Simulation summary

| formula | system | theory | remark | solute segregation energy, referenced to a substitutional site in bulk RuAl (negative values favour segregation) [eV] |
|---|---|---|---|---|
| Ru substituting for Al at the RuAl(110)/Ti-terminated TiN(111) coincidence interface | Al-site antisite 1.3 Å from the interface, one per 1.64 nm², 13:21 cell match, 11.3° rotation, TiN strain 1.7% and -1.2% | r2SCAN | not checked against measurements; an idealized interface, with no sites tried inside the TiN | -0.14 |
| substitutional Zn on the Ru site at the Σ3 (112)[1-10] symmetric tilt grain boundary of CsCl-type RuAl | solute swapped for a Ru atom 1.3 Å from the plane of the boundary, one per 0.87 nm² of boundary area | r2SCAN | not checked against measurements; the host has moments that may be an artifact | -0.32 |